First-principles data

monoclinic ordered MoTa0.5Nb0.5As3 (Cm), at 3 GPa by DFT-HSE06 => mean density of states in a window of roughly ±0.2 eV centred on EF 0.323 states/eV per atom
trigonal Hf2NbV3N6 (P3m1) by MACE-MPA-0 (machine-learned potential) => formation energy -1.26 eV per atom
orthorhombic Sr2C3 (Pnnm) by DFT (LDA) => me* 0.58 m_e
orthorhombic FeAg2GeSe4 (Pmn2_1) by BLYP (remark: not the ground state) => net magnetization 0.50 μB/atom